double perovskite TiLa2MgO6, -1.6% [100] uniaxial strain; CHGNet 0.3.0 (machine-learned potential); total energy per atom referenced to zero strain: 1.547 meV atom⁻¹; tension-positive uniaxial stress: -2.426 GPa
ZrGeSi2O8 in P2/m, (100) in-plane biaxial strain of -1%; rigid-ion Morse (force field); total energy per atom referenced to zero strain: 2.790 meV atom⁻¹; average in-plane stress (σxx + σyy)/2 (tensile > 0): -4.682 GPa
GeS, sheet, +0.75% biaxial strain in its plane; MACE-MPA-0 (machine-learned potential); total energy per atom referenced to zero strain: 0.707 meV atom⁻¹; average in-plane stress (tensile positive): 0.358 N/m
InScO3 in R32, (0001) in-plane biaxial strain of -1.5%; DFT (PBE); total energy per atom referenced to zero strain: 5.790 meV atom⁻¹; average in-plane stress (σxx + σyy)/2 (tensile > 0): -4.841 GPa